Calculated properties

F on O's site next to Mg on Al's site in rhombohedral LaAlO3 (R-3c) (charge 0) was studied in DFT (r2SCAN), where its Bader charge of O (mean over 2 atoms 3.3 Å from the defect's centre) equals -1.56 e, its Bader charge of O (one atom 3.4 Å from the defect's centre) equals -1.56 e, its Bader charge of O (one atom 3.5 Å from the defect's centre) equals -1.56 e, its Bader charge of O (one atom 4.8 Å from the defect's centre) equals -1.57 e and its Bader charge of Al (one atom 4.8 Å from the defect's centre) equals 2.51 e. Within binary-encounter-Bethe (BEB) theory on G0W0 levels//ωB97X-D3(BJ), gaseous TiF (name: titanium monofluoride) (remark: not checked against measurements) is found to have an electron-impact ionization rate coefficient (Maxwellian electrons, kT = 2 eV) of 8.8e-16 m³/s, an electron-impact ionization rate coefficient (Maxwellian electrons, kT = 3 eV) of 4e-15 m³/s, an electron-impact ionization rate coefficient (Maxwellian electrons, kT = 5 eV) of 1.6e-14 m³/s and an electron-impact ionization rate coefficient (Maxwellian electrons, kT = 10 eV) of 5.6e-14 m³/s. Within DFT-PBEsol, polar o-ZrO2 co-doped with cation-site V (3.12%) and anion-site N (1.56%) (fully relaxed, single Zr31VO63N SQS) (remark: not checked against measurements) is found to have a lattice constant a of 5.263 Å, a lattice constant b of 5.042 Å and a lattice constant c of 5.066 Å. the gas-phase protolysis Pt(CH2CHCH2)2 + CH3C(O)OH → Pt(CH2CHCH2)(CH3C(O)O) + CH3CHCH2 was studied in transition-state theory with Eckart tunneling on r²SCAN-D4//ωB97X-D3(BJ) (remark: the same calculation in ωB97M-V missed its lab check on rates; part of the path wasn't followed, so the barrier may be higher), where its log10 of the rate constant in cm³ molecule⁻¹ s⁻¹ (100 °C, high-pressure limit) equals -18.6, its log10 of the rate constant in cm³ molecule⁻¹ s⁻¹ (200 °C, high-pressure limit) equals -17.9, its log10 of the rate constant in cm³ molecule⁻¹ s⁻¹ (300 °C, high-pressure limit) equals -17.4 and its log10 of the rate constant in cm³ molecule⁻¹ s⁻¹ (400 °C, high-pressure limit) equals -17.0. Within DFT (r2SCAN), a single interstitial Be atom in a-TiB2 (optimized from starting points in the largest free-volume pockets, avg. over sites) (remark: not checked against measurements; a learned potential made the glass; the glass settled further at some sites) is found to have a solution energy (against bulk Be) of -0.01 eV. Within r²SCAN on r²SCAN+rVV10 geometries, one Ar atom in amorphous CaMgSi2O6 (at one cell's lowest site, centred 2.42 Å from the nearest atom of the undisturbed glass, closest contact Ar to O 2.70 Å) (remark: not checked against measurements; a learned potential made the glass) is found to have a solution energy (from the free gas, negative if bound) of 0.92 eV. The Na_i defect in GaAl3P4 (P-43m) (alloy with an ordered atomic arrangement) was studied in hybrid DFT (HSE06) (remark: a lower state may be missing; this method missed its lab check), where its highest stable charge equals 1 e and its lowest stable charge equals 0.00 e. The Cd_Si defect in β-Si3N4 (charge -1, spin 1/2, about Cs symmetry, nucleus: Si with 4 N at 1.72 to 1.73 Å, 1.73 Å from the atom with the most spin, the higher in isotropic coupling's size of 2 such) was studied in r²SCAN on HSE06 geometries, where its net spin on the atom (in its Voronoi cell) equals -0.002 electrons.